Simulation summary

Y5NiAu4(110) surface (P4/mmm), 9.9 Å film; r2SCAN+rVV10 (remark: doubtful: it includes the strain energy of another functional's geometry); surface energy: 1.2 J/m²
CrCo2 (Cmcm), (010) surface, 12.8 Å film; MACE-MPA-0 (machine-learned potential); surface energy: 2.7 J/m²
Mg4Ag5Bi(110) surface (P4/mmm), 4.8 Å film; PBEsol; surface energy: 0.8 J/m²
PdGa3Sn(010) surface (P2_1/m), 3.9 Å film; r2SCAN; surface energy: 0.6 J/m²